DFT results

- In-Ga-O in the amorphous phase (In:Ga at. ratio 2:1), O atom (bonded to 2 In and 1 Ga; 2.47 Å from the defect) at an O vacancy with one H 4.4 Å away (charge +1; as H on metal; the missing O was bonded to 1 In and 2 Ga; the metals nearest to the vacant site are Ga at 2.1 Å, Ga at 2.5 Å, In at 2.7 Å, In at 3.1 Å and Ga at 3.2 Å): r²SCAN (remark: not checked against measurements; a learned potential made the glass; without the cell's charged background, about 0.2 eV higher per unit of positive charge; with the core hole its sign may differ) initial-state O 1s binding energy relative to the average for oxygen in the defect-free film -0.12 eV, initial-state contribution to the O 1s binding energy shift, referenced to the same atom with no defect present 0.19 eV
- amorphous In-Zn oxide (In:Zn = 2:1), O atom (bonded to 1 In and 2 Zn; 3.35 Å from the defect) at an O vacancy holding two H (charge +2; as one H on metal and a hydroxyl; the missing O was bonded to 4 In; nearest metals In at 1.9 Å, In at 2.4 Å, In at 2.5 Å, In at 2.9 Å and Zn at 3.5 Å): r²SCAN (remark: not checked against measurements; a learned potential made the glass; without the cell's charged background, about 0.2 eV higher per unit of positive charge; with the core hole its sign may differ) initial-state O 1s binding energy relative to the average for oxygen in the defect-free film -0.18 eV, initial-state contribution to the O 1s binding energy shift, referenced to the same atom with no defect present 0.07 eV